r²SCAN+rVV10 predicts that MoCl5 adsorbed on a full inhibitor layer of (3-aminopropyl)triethoxysilane (bound by APTES → SiC7H18NO2* + C2H5O*; 1.3 per nm²) on clean W(110) (supercell area of 1.48 nm²) (remark: not checked against measurements; the adsorbed precursor is ionized, so this holds only at about one per cell; the reference layer relaxed to a lower form) has a molecular adsorption energy (negative if bound) of -2.74 eV. transition-state theory on optB88-vdW//r²SCAN+rVV10 predicts that the reaction Ru(EtCp)* + H2 → RuH* + EtCpH on amorphous Ta2O5 with 4.7 OH per nm², carrying the product of O-H* + Ru(EtCp)(dmpd) → O-Ru(EtCp)* + Hdmpd (1.27 nm² cell, gas at 10 Pa) (remark: not checked against measurements; a bond of the adsorbed molecule is much longer than in the gas; from a constrained structure, not a true saddle; one patch of a glass that a learned potential made; the precursor's own reaction is doubtful; the slab has a lower form; with estimated vibrations) has a log10 of the first-order rate constant for reaction of the adsorbed species, in s⁻¹, at 250 °C of 5.2. r²SCAN+rVV10 predicts that the reaction Ru(EtCp)(NC4H4) → C11H12NRu* + H* (by C-H scission, on the surface's metal atoms; Ru(EtCp)(NC4H4) = (ethylcyclopentadienyl)(pyrrolyl)ruthenium) at a full inhibitor layer of bis(dimethylamino)dimethylsilane (bound by SiMe2(NMe2)2 → SiC4H12N* + C2H6N*; 1.1 per nm²), less one molecule per cell, on clean TiN(100) (supercell area of 1.78 nm²) (remark: not checked against measurements) has an apparent activation energy relative to the separated reactants of -0.81 eV, a barrier height measured from the adsorbed state of 1.83 eV and an inhibitor-induced shift in transition-state energy (inhibited minus uninhibited surface, each at its best site) of -0.29 eV. transition-state theory on rev-vdW-DF2//r²SCAN+rVV10 predicts that the reaction MoO2Cl2 → MoO2Cl* + Cl* at a full inhibitor layer of tris(dimethylamino)(methyl)silane (bound by SiMe(NMe2)3 → SiC5H15N2* + C2H6N*; 1.3 per nm²), less one molecule per cell, on clean Mo(110) (1.54 nm² supercell, gas pressure 10 Pa) (remark: not checked against measurements; an upper limit; with estimated vibrations) has a log10 of net reaction events per site per second at 250 °C, disregarding competing reactions of 4.2, a log10 of net reaction events per site per second at 400 °C, disregarding competing reactions of 4.2 and a log10 of net reaction events per site per second at 550 °C, disregarding competing reactions of 4.1. optB88-vdW//r²SCAN+rVV10 predicts that the reaction [C6H5FN]* + HfCl4 → Cl* + [C6H5FN]HfCl3 at a full inhibitor layer of FC6H4NH2 (bound by FC6H4NH2 + OH* → C6H5NF* + H2O; 3.3 per nm²) on amorphous HfO2 with 6.7 OH per nm² (1.19 nm² cell) (remark: not checked against measurements; from a constrained structure, not a true saddle; one patch of a glass that a learned potential made; the constraint may raise the top) has an apparent activation energy relative to the separated reactants of -0.22 eV and a barrier height measured from the adsorbed state of 0.61 eV. transition-state theory on rev-vdW-DF2//r²SCAN+rVV10 gives the reaction Ru(tmm)(CO)3 → Ru(tmm)(CO)2* + CO* (Ru(tmm)(CO)3 = tricarbonyl(trimethylenemethane)ruthenium) at a full inhibitor layer of 1,2,4-triazole (bound by triazole → C2H2N3* + ½ H2; 5.4 per nm²) on clean Cu(111) (1.48 nm² supercell, gas pressure 10 Pa) (remark: not checked against measurements; a spectator ligand has slipped on or left its metal; the inhibitors move aside, over an unknown barrier; with estimated vibrations) a log10 of net reaction events per site per second at 150 °C, disregarding competing reactions of -24.3, a log10 of net reaction events per site per second at 250 °C, disregarding competing reactions of -19.9 and a log10 of net reaction events per site per second at 350 °C, disregarding competing reactions of -16.8. optB88-vdW//r²SCAN+rVV10 gives the reaction C8H18O3P* + H2O → OctPO3H2 + OH* at a full inhibitor layer of octylphosphonic acid (bound by OctPO3H2 + NH2* → PC8H18O3* + NH3; 4.3 per nm²) on amorphous Si₃N₄ surface with 4.3 NH₂ nm⁻² and 4.3 NH nm⁻² (supercell area of 1.16 nm²) (remark: r2SCAN+rVV10 missed its lab check on layers' densities and losses; its edge-sharing tetrahedra may be unusually reactive; one patch of a glass that a learned potential made; the slab has a lower form) a barrier height measured from the adsorbed state of 1.13 eV, an apparent activation energy relative to the separated reactants of 1.02 eV, a reaction energy to the adsorbed products, relative to the separated reactants of 0.07 eV, a ΔEr for non-interacting reactants going to non-interacting products of 2.38 eV and an energy of desorption of the volatile product of 2.31 eV. HSE06-D3(BJ)//r²SCAN+rVV10 predicts that tricarbonyl(cycloheptatriene)molybdenum adsorbed on a-WO₃ surface (4.1 OH nm⁻²) representing the native oxide of tungsten (supercell area of 1.46 nm²) (remark: not checked against measurements; one patch of a glass that a learned potential made) has a molecular adsorption energy (negative if bound) of -0.84 eV.